| Compound | Case | Method | Remark | Binding energy (positive if bound) relative to interstitial H 5.0 Å into the amorphous InGaZnO4, Fermi level at the VBM of amorphous InGaZnO4 [eV] | E_b (positive if bound) vs. interstitial H 5.0 Å into amorphous InGaZnO4, E_F at mid-gap of amorphous InGaZnO4 [eV] | Hydrogen binding energy with respect to interstitial H 5.0 Å into amorphous InGaZnO4 (positive = bound), Fermi level at the conduction-band minimum of amorphous InGaZnO4 [eV] |
|---|---|---|---|---|---|---|
| an O vacancy with added H near the interface of amorphous SiO2 on amorphous InGaZnO4 (model 2) | 3.2 Å into the amorphous InGaZnO4 from interface 1 | r2SCAN meta-GGA | one site in one model; the defect moves or rebonds away from this site; an unsure charge correction; a lower structure may be missing; the passivant doesn't stay bonded at the defect; includes a wider rearrangement of the stack; not checked against measurements | 0.02 | 0.02 | 0.02 |